According to r2SCAN meta-GGA, the (10-13) surface of Ni2Ga (space group P63/mmc) (no spin) has a surface energy of 1.89 J/m2.